First-principles data

compound  space group  functional  result
Ba<sub>3</sub>Bi<sub>3</sub>Pd<sub>2</sub>  Cmcm, no. 63  r2SCAN+rVV10  ρλ along the worst axis 53.4 ×10⁻¹⁶ Ω m²
CCoTm  P4<sub>2</sub>/mmc, no. 131  r2SCAN  ρλ along the worst axis 69.2 ×10⁻¹⁶ Ω m²
NNi<sub>2</sub>RuZn  P4/mmm, no. 123  r2SCAN  ρλ along the worst axis 33.5 ×10⁻¹⁶ Ω m²; transport spin polarization 18 %
V2WAl  P4/mmm  r2SCAN  ρλ along the worst axis 14.6 ×10⁻¹⁶ Ω m²
Cu<sub>2</sub>HfPd<sub>6</sub>  C2/m, no. 12  r2SCAN  ρλ along the worst axis 21.6 ×10⁻¹⁶ Ω m²
HfNi<sub>2</sub>Sb<sub>2</sub>Sc  I-42d, no. 122  r2SCAN  ρλ along the worst axis 20.0 ×10⁻¹⁶ Ω m²
Bi<sub>2</sub>In<sub>3</sub>Mg<sub>8</sub>  Cmmm, no. 65  r2SCAN  ρλ along the worst axis 31.2 ×10⁻¹⁶ Ω m²
Sc2BC2  I4/mmm  r2SCAN  ρλ along the worst axis 20.6 ×10⁻¹⁶ Ω m²
C<sub>4</sub>RuSc<sub>3</sub>  C2/m, no. 12  r2SCAN  ρλ along the worst axis 59.1 ×10⁻¹⁶ Ω m²
La2Ag3Al5  Ibam  r2SCAN  ρλ along the worst axis 21.5 ×10⁻¹⁶ Ω m²
Sc2TaRh9  P4/mmm  r2SCAN  ρλ along the worst axis 10.6 ×10⁻¹⁶ Ω m²
Ag<sub>5</sub>BaIn<sub>2</sub>  Immm, no. 71  r2SCAN  ρλ along the worst axis 19.7 ×10⁻¹⁶ Ω m²
BPt<sub>2</sub>Rh<sub>4</sub>Sn<sub>2</sub>  I4/mmm, no. 139  r2SCAN  ρλ along the worst axis 22.6 ×10⁻¹⁶ Ω m²
CMnPtSc<sub>2</sub>  P4/mmm, no. 123  r2SCAN  ρλ along the worst axis 20.5 ×10⁻¹⁶ Ω m²
Ta3Ga7  C2/m  r2SCAN  ρλ along the worst axis 27.8 ×10⁻¹⁶ Ω m²
CGeSc<sub>4</sub>Sn  Cmcm, no. 63  r2SCAN  ρλ along the worst axis 190 ×10⁻¹⁶ Ω m²
OZnZr<sub>6</sub>  P-1, no. 2  r2SCAN  ρλ along the worst axis 32.1 ×10⁻¹⁶ Ω m²
In<sub>2</sub>Mg<sub>2</sub>Pt<sub>3</sub>  R-3m, no. 166  r2SCAN  ρλ along the worst axis 58.2 ×10⁻¹⁶ Ω m²
FeTi<sub>2</sub>V  P4/mmm, no. 123  r2SCAN  ρλ along the worst axis 21.0 ×10⁻¹⁶ Ω m²
GeIn<sub>4</sub>Y<sub>3</sub>  I4/mcm, no. 140  r2SCAN  ρλ along the worst axis 34.1 ×10⁻¹⁶ Ω m²
Hf<sub>2</sub>Rh<sub>3</sub>Zn<sub>2</sub>  C2/m, no. 12  r2SCAN  ρλ along the worst axis 19.2 ×10⁻¹⁶ Ω m²
Y3Ni4Zn4  Immm  r2SCAN  ρλ along the worst axis 26.4 ×10⁻¹⁶ Ω m²
Ta2NbSe4S2  P3m1  r2SCAN+rVV10  ρλ along the worst axis 89.6 ×10⁻¹⁶ Ω m²; transport spin polarization 23 %
Mo<sub>12</sub>NiSi<sub>3</sub>  Pmmm, no. 47  r2SCAN  ρλ along the worst axis 29.2 ×10⁻¹⁶ Ω m²